First-principles data

| compound | symmetry | case | theory | remark | result |
|---|---|---|---|---|---|
| Li₂B₂S₅ | Cmcm | - | DD-RSH-CAM | - | computed largest energy gap near the Fermi level 4.524 eV; computed E_gap (HOMO-LUMO) 4.524 eV |
| CoPd₅ | R32 | substitutional Cu on the Co site, substituted fraction x = 1/4 | PBEsol | - | electronic DOS in a window of about ±0.4 eV centered on the Fermi energy 1.439 states/eV per atom; spin polarization near the Fermi level -40.27 %; M_tot per cell 12.83 μB; largest local magnetic moment (spin contribution) 2.220 μB |
| Y₂C₃N₆ | P-1 | substitutional Rh on the Y site, substituted fraction x = 1/6 | PET-MAD-S 1.6 (machine-learned potential) | - | substitution energy E_sub 8.23 eV |
| Ta4V3Rh | P4/mmm | W substituting for Ta, 1 in 16 | r²SCAN | - | electronic DOS in a window of about ±0.4 eV centered on the Fermi energy 1.024 states/eV per atom |
| IrRhAl₂ | Fm-3m | - | r2SCAN+SOC | - | cell volume per atom 13.3 Å³ per atom |
| KNa₂YBrCl₅ | P1 | - | HSE06 | doubtful | hole effective mass (harmonic mean over directions) 3.623 m0 |
| LaIrGe₂ | Cmcm | - | r²SCAN | - | computed band gap 0.00 eV |
| Zn₂Al₇ | P-31m | substitutional Cd on the Zn site, substituted fraction x = 1/6 | rev-vdW-DF2 | doubtful | electronic DOS in a window of about ±0.4 eV centered on the Fermi energy 0.336 states/eV per atom |
| SrCuP | P-6m2 | - | r²SCAN | - | cell length a 4.073 angstrom; c 4.336 angstrom |
| La₂Au₆Al (11-20) surface | P-3m1 | film thickness 6.3 Å | r²SCAN | - | mean nearest-neighbor separation 2.706 angstrom; height difference between the highest and lowest nuclei in the film 5.984 angstrom; minimum nearest-neighbour distance 2.500 angstrom |
| Sr₄GaBi | C2/c | substitutional In on the Bi site, substituted fraction x = 1/4 | PET-OMat-S (machine-learned potential) | - | substitution energy E_sub 1.18 eV |
| ordered ZrFe₄Si₀.₅Ge₁.₅ | Amm2 | - | PBEsol+DMFT | - | largest long-lived d-shell local moment in the paramagnetic state 0.747 μB; largest unscreened (instantaneous) d-shell local moment 1.905 μB; quasiparticle mass enhancement 1.958 |
| BaTlSb | P6₃mc | - | PBEsol | - | lowest optical phonon frequency at Γ (imaginary shown as negative) 41.27 cm-1 |
| ZrMoSi | Pnma | (010) surface, 3.5 Å film | vdW-DF-C09 | - | work function 3.53 eV |
| TaPt4 | I4/m | - | EAM (force field) | without LO-TO splitting | maximum zone-center phonon frequency (no LO-TO splitting) 144 cm-1 |
| ZrVGe (001) surface | I4/mmm | film thickness 7.2 Å | PBEsol+SOC | - | computed band gap 0.00 eV |
| GaSF | - | sheet | PBEsol | - | E_vac − E_VBM 8.39 eV |
| ZrTi₅ (10-10) surface | P-62m | film thickness 4.4 Å | LDA | - | work function 3.59 eV |
| B₂CS | I-42d | - | r²SCAN | - | onset energy of strong light absorption (abs. coeff. 10/μm) 4.330 eV; R at 589 nm 22.97 %; real refractive index (589 nm) 2.841; absorption index k at 589 nm 0.001; real refractive index (193 nm) 4.334; absorption index k at 193 nm 1.623 |
| WCoNi2 | I4/mmm | Al substituting for Ni, 1 in 18 | r²SCAN | - | cell length a 3.498 angstrom; c 7.574 angstrom; ⟨d_NN⟩ (dopant site, 12-fold coordination) 2.562 angstrom; atomic volume change ΔΩ/Ω_0 0.924 % |
| ordered Cs₁.₅Rb₀.₅AgP₀.₅As₀.₅ | Pm | - | HSE06 | - | formation energy per atom -0.37 eV per atom |
| Sr₄Ag (010) surface | Fdd2 | film thickness 11.3 Å | PBEsol | - | specific surface energy 0.48 J m⁻² |
| Sb₆S₄Se₂Te₃ | - | neutral antisite S on the Se sublattice (3-fold site) in a sheet, 30-atom supercell, referenced to the pure elements | PBEsol | - | formation energy E_f 0.01 eV |
| Zr₂B (11-20) surface | R3m | film thickness 6.3 Å | HSE06 | doubtful: it includes the strain energy of another functional's geometry | specific surface energy 2.19 J m⁻² |